DFT results

Q: What does DFT (PBEsol) give for a neutral missing F atom (site 1 of 2) in post-perovskite NaNiF₃ (30-site supercell) (remark: not the ground state)?
A: The M_tot per cell is 11 μ_B and the largest single-site spin moment (m_max) is 1.634 μ_B.

Q: What does r2SCAN meta-GGA give for Gd substituting for Ti in LiNbO3-type ZnTiO3 [R3c] (1 in 8)?
A: The M_tot per cell is 6 μ_B and the largest single-site spin moment (m_max) is 6.776 μ_B.

Task: estimate the r2SCAN meta-GGA result for Cd incorporated on the In sublattice in rhombohedral TlCu₂InCl₆ [R3̄] (1 of 4 replaced).
Answer: M_tot per cell 1 μ_B and largest single-site spin moment (m_max) 0.123 μ_B

Task: estimate the DFT (PBEsol) result for N incorporated on the O sublattice (site 1 of 3) in tetragonal AlHfNbO₆ [P4₂nm] (doped with 4.17% nitrogen).
Answer: M_tot per cell 1 μ_B and largest single-site spin moment (m_max) 0.609 μ_B

Task: estimate the r2SCAN meta-GGA result for Cd incorporated on the Na sublattice (site 2 of 2) in alpha-NaVO₃ (1 of 8 replaced).
Answer: M_tot per cell 1 μ_B and largest single-site spin moment (m_max) 0.273 μ_B

Q: What does HSE06 hybrid DFT give for a neutral missing Te atom in tetragonal Ba₂SeTe [P4/mmm] (32-site supercell)?
A: The M_tot per cell is 0.000 μ_B and the largest single-site spin moment (m_max) is 0.000 μ_B.

Q: What does DFT (PBEsol) give for Zn incorporated on the W sublattice in tetragonal WO₃ [P4̄2₁m] (1 of 8 replaced) (remark: doubtful: the cell isn't fully relaxed)?
A: The M_tot per cell is 2.222 μ_B and the largest single-site spin moment (m_max) is 0.981 μ_B.

Task: estimate the DFT-LDA result for Hf incorporated on the Mg sublattice in cubic MgTe [F4̄3m] (1 of 16 replaced) (remark: doubtful: the moment doesn't fit the electron count, so bands are partly filled on this k-mesh).
Answer: M_tot per cell 1.742 μ_B and largest single-site spin moment (m_max) 0.915 μ_B

Q: What does r2SCAN+D4 give for a neutral Mg vacancy (next to 1 Se and 3 Te) in Mg2Cd2SeTe3 [C2] (32-atom cell) (remark: doubtful: the moment doesn't fit the electron count, so bands are partly filled on this k-mesh)?
A: The M_tot per cell is 1.742 μ_B and the largest single-site spin moment (m_max) is 0.307 μ_B.

Q: What does r2SCAN+rVV10 give for the neutral Ba self-interstitial in trigonal BaMnWO₆ [P312] (27-site supercell)?
A: The M_tot per cell is 11 μ_B and the largest single-site spin moment (m_max) is 4.230 μ_B.

Task: estimate the r2SCAN meta-GGA result for a neutral missing Cr atom in cubic Rb₃CrH₆ [Fm3̄m] (40-site supercell) (remark: doubtful: the moment doesn't fit the electron count, so bands are partly filled on this k-mesh).
Answer: M_tot per cell 9.25 μ_B and largest single-site spin moment (m_max) 2.153 μ_B

Q: What does HSE06 hybrid DFT give for a neutral P vacancy (site 1 of 6) in GaB2P3 [Cm] (24-atom cell)?
A: The M_tot per cell is 1 μ_B and the largest single-site spin moment (m_max) is 0.308 μ_B.